Simulation summary

1. Na2SrGeBr6 (R3): PET-OMAD-S (machine-learned potential) B0 22 GPa
2. orthorhombic ZnNiY2 (Amm2): SevenNet-l3i5 (machine-learned potential) B0 64 GPa
3. monoclinic Al2In6Sb5As3 (Cm): PET-OMat-S (machine-learned potential) B0 44 GPa
4. tetragonal AuIrTi4 (P4/mmm): HSE B0 172 GPa
5. rhombohedral IrRbSe2 (R-3m): GGA-PBEsol B0 63 GPa
6. cubic Mg3CaTe4 (Pm-3m): r²SCAN B0 47 GPa
7. trigonal Al2Hf3ZrC2 (P3m1): PET-OMAD-S (machine-learned potential) B0 125 GPa
8. monoclinic In5N3As2 (C2): PET-OMAD-S (machine-learned potential) B0 91 GPa
9. orthorhombic WNbAsP (Imm2): GGA-PBEsol B0 212 GPa
10. trigonal LaKSe2 (P-3m1): PET-OMAD-S (machine-learned potential) B0 29 GPa
11. monoclinic Pd8Mo3Nb (C2/m): GGA-PBEsol B0 244 GPa
12. tetragonal BiKF4 (I41/amd): HSE B0 64 GPa
13. cubic CaSrBa2 (F-43m): MACE-MPA-0 (machine-learned potential) B0 11 GPa
14. monoclinic Al3CuLu2 (Cm): HSE B0 83 GPa
15. monoclinic InAuPd4 (C2/m): HSE B0 154 GPa
16. tetragonal OsLuSi3 (I4mm): MACE-MPA-0 (machine-learned potential) B0 129 GPa